monoclinic lithium lead chloride Li2PbCl4 (No. 12) | PBEsol | formation enthalpy: -1.55 eV per atom